Simulation summary

Crystal; Symmetry; Functional; ρ × λ (directional average) [10⁻¹⁶ Ω m²]; Resistivity–mean free path product in the basal plane [10⁻¹⁶ Ω m²]; Product of resistivity and electron mean free path along the c direction [10⁻¹⁶ Ω m²]; Poisson's ratio (Hill); Speed of sound (longitudinal, polycrystalline) [km/s]; Transverse sound velocity vt of the polycrystalline aggregate [km/s]
Ta-Co-Al compound TaCo2Al; P4/mmm, no. 123; GGA-PBEsol; 8.347; 8.416; 8.213; 0.300; 5.689; 3.043